First-principles data

r²SCAN+SOC run on Hf4Ru3Zn (P4/mmm), at 6 GPa finished: V/N = 16.5 Å^3/atom
r2SCAN meta-GGA run on Cd3CaO4 (Cmmm), +0.5% biaxial strain in the (001) plane finished: V/N = 13.4 Å^3/atom
HSE06 hybrid DFT run on TaFe4Hg (F-43m) finished: V/N = 14.6 Å^3/atom
SevenNet-0 (machine-learned potential) run on IrAlO4 (I4_1md), at 7.5 GPa finished: V/N = 9.8 Å^3/atom